r2SCAN+rVV10 run on orthorhombic Ge2SiO6 (space group Pnma) finished: ΔEf = -2.15 eV/atom
r2SCAN meta-GGA run on rhombohedral Sc4Zr3N8 (space group R-3m) finished: ΔEf = -1.87 eV/atom
r2SCAN meta-GGA run on triclinic CoAlGeO5 (space group P-1) finished: ΔEf = -2.09 eV/atom
r2SCAN meta-GGA run on trigonal Sc10C5Sb4HF (space group P3m1) finished: ΔEf = -1.07 eV/atom
r2SCAN meta-GGA run on monoclinic Ni2GaSi (space group P21) finished: ΔEf = -0.42 eV/atom
r2SCAN+rVV10 run on tetragonal LiBaGaAl2N4 (space group P42/m) finished: ΔEf = -1.12 eV/atom
r2SCAN meta-GGA run on V5O9 (space group C2/m) finished: ΔEf = -2.52 eV/atom; vs lab value: V5O9 (P-1): formation enthalpy = -3380.4 kJ/mol (298 K)
r2SCAN+rVV10 run on rhombohedral CdZr3Se3S4 (space group R-3) finished: ΔEf = -1.49 eV/atom